Sr3Mg3Al8 (Immm); r2SCAN; reflectance at 450 nm: 66 %; reflectance at 550 nm: 62 %; reflectance at 633 nm: 61 %; reflectance at 650 nm: 60 %
IrYB4 (Pbam, no. 55); r2SCAN; reflectance at 450 nm: 40 %; reflectance at 550 nm: 37 %; reflectance at 633 nm: 37 %; reflectance at 650 nm: 37 %
Sr4MgAg3 (Pmm2); r2SCAN; reflectance at 450 nm: 64 %; reflectance at 550 nm: 66 %; reflectance at 633 nm: 71 %; reflectance at 650 nm: 72 %
VB3 (Amm2, no. 38); r2SCAN; reflectance at 450 nm: 48 %; reflectance at 550 nm: 52 %; reflectance at 633 nm: 52 %; reflectance at 650 nm: 52 %
Ga2Pd7La3 (I4/mmm, no. 139); r2SCAN; reflectance at 450 nm: 46 %; reflectance at 550 nm: 48 %; reflectance at 633 nm: 47 %; reflectance at 650 nm: 46 %
In3AuBa3Ge2 (P-62m, no. 189); r2SCAN; reflectance at 450 nm: 60 %; reflectance at 550 nm: 55 %; reflectance at 633 nm: 60 %; reflectance at 650 nm: 60 %
Mo2WTe4S2 (P3m1, no. 156); r²SCAN+rVV10; reflectance at 450 nm: 41 %; reflectance at 550 nm: 37 %; reflectance at 633 nm: 44 %; reflectance at 650 nm: 44 %
Hf2S (P63/mmc); r2SCAN; reflectance at 450 nm: 47 %; reflectance at 550 nm: 49 %; reflectance at 633 nm: 51 %; reflectance at 650 nm: 51 %
AuAgLa4N (Cmcm, no. 63); r2SCAN; reflectance at 450 nm: 46 %; reflectance at 550 nm: 51 %; reflectance at 633 nm: 54 %; reflectance at 650 nm: 54 %
Pt3MgLa2Si4 (P-4m2, no. 115); r2SCAN; reflectance at 450 nm: 42 %; reflectance at 550 nm: 45 %; reflectance at 633 nm: 44 %; reflectance at 650 nm: 43 %
Ni6WNb (Pmm2, no. 25); r2SCAN; reflectance at 450 nm: 62 %; reflectance at 550 nm: 60 %; reflectance at 633 nm: 60 %; reflectance at 650 nm: 60 %
Bi8AuPd3 (R-3, no. 148); r²SCAN+rVV10; reflectance at 450 nm: 68 %; reflectance at 550 nm: 69 %; reflectance at 633 nm: 67 %; reflectance at 650 nm: 67 %
Ga2PtIr (P4/mmm, no. 123); r2SCAN; reflectance at 450 nm: 48 %; reflectance at 550 nm: 45 %; reflectance at 633 nm: 52 %; reflectance at 650 nm: 54 %
Ga3InPd4Ba2 (P-4m2, no. 115); r2SCAN; reflectance at 450 nm: 47 %; reflectance at 550 nm: 67 %; reflectance at 633 nm: 68 %; reflectance at 650 nm: 70 %
Nb2Co2Ga (P4/mbm); r2SCAN; reflectance at 450 nm: 60 %; reflectance at 550 nm: 58 %; reflectance at 633 nm: 59 %; reflectance at 650 nm: 59 %
TbAuIn (P-62m); r2SCAN; reflectance at 450 nm: 49 %; reflectance at 550 nm: 57 %; reflectance at 633 nm: 55 %; reflectance at 650 nm: 55 %
MnIr3Al4 (Pmmm); r2SCAN; reflectance at 450 nm: 40 %; reflectance at 550 nm: 43 %; reflectance at 633 nm: 49 %; reflectance at 650 nm: 50 %
RuMgSi (I4mm, no. 107); r2SCAN; reflectance at 450 nm: 49 %; reflectance at 550 nm: 45 %; reflectance at 633 nm: 52 %; reflectance at 650 nm: 53 %
BiBa4OTe (Cmcm, no. 63); r²SCAN+rVV10; reflectance at 450 nm: 26 %; reflectance at 550 nm: 28 %; reflectance at 633 nm: 24 %; reflectance at 650 nm: 23 %
NiCoY (P-6m2, no. 187); r2SCAN; reflectance at 450 nm: 60 %; reflectance at 550 nm: 58 %; reflectance at 633 nm: 58 %; reflectance at 650 nm: 58 %
Mn5MoNb4 (P4/mmm, no. 123); r2SCAN; reflectance at 450 nm: 60 %; reflectance at 550 nm: 59 %; reflectance at 633 nm: 59 %; reflectance at 650 nm: 59 %
Al8Fe4Tb (I4/mmm, no. 139); r2SCAN; reflectance at 450 nm: 47 %; reflectance at 550 nm: 47 %; reflectance at 633 nm: 52 %; reflectance at 650 nm: 53 %
SrRh4Sb12 (Im-3); r2SCAN; reflectance at 450 nm: 58 %; reflectance at 550 nm: 56 %; reflectance at 633 nm: 53 %; reflectance at 650 nm: 54 %
CuIrTiMg (F-43m, no. 216); r2SCAN; reflectance at 450 nm: 42 %; reflectance at 550 nm: 49 %; reflectance at 633 nm: 53 %; reflectance at 650 nm: 52 %